Simulation summary

YTi2Ru3 (P4/mmm), (110) surface, 8.8 Å film
functional: MS-PBEl
work function: 3.90 eV

D019 Fe3Ge (P63/mmc), (10-11) surface, 6.0 Å film
functional: r2SCAN
remark: doubtful
work function: 4.01 eV

In8 Mg1, (001) surface slab, ca. 10 Å thick, outermost indium exchanged for gallium
functional: PBEsol
remark: doubtful
work function: 4.04 eV

S1 Zn2 Zr4 (No. 12), (100) surface, d_slab = 13.3 Å
functional: HSE06
work function: 3.68 eV

Ge2 Ti1 (No. 180), (0001) surface, d_slab = 11.3 Å
functional: PBEsol
work function: 4.06 eV

Pt3Pd (P63/mmc), (10-10) surface, 9.4 Å film
functional: r2SCAN
work function: 5.44 eV

Ir5 Mo1 V4 (No. 123), (101) surface, d_slab = 10.8 Å
functional: r2SCAN
work function: 4.42 eV

Ag3 Au2 Y3 (No. 189), (10-10) surface, d_slab = 6.4 Å
functional: HSE06
work function: 3.30 eV

Te8 V1 Zr3 (No. 166), 2D form, 2 ML
functional: r2SCAN
work function: 5.28 eV

Cu1 Pd2 Pt3 (No. 164), (10-10) surface, d_slab = 9.4 Å
functional: PBEsol
work function: 5.31 eV

Ca3 Ge2 In3 Pd1 (No. 189), (10-10) surface, d_slab = 6.3 Å
functional: PBEsol
work function: 3.55 eV

GeSbTe3, Pb substituting for Sb in a sheet, 1 in 8
functional: vdW-DF-cx
work function: 5.05 eV

Mn1 Si2 (No. 139), (001) surface, d_slab = 11.0 Å
functional: HSE06
remark: doubtful
work function: 4.58 eV

delafossite AgInO2 (R-3m), (10-10) surface, 5.7 Å film
functional: PBEsol
work function: 5.61 eV

TiMoAl4, (001) film, about 12 Å thick ({001} on the underlying tetragonal axes), with Cu for the outermost Ti
functional: MS1
work function: 4.65 eV

Cu1 Hf1 Pd1 Ti1 (No. 99), (110) surface, d_slab = 6.8 Å
functional: MGGAC
work function: 4.42 eV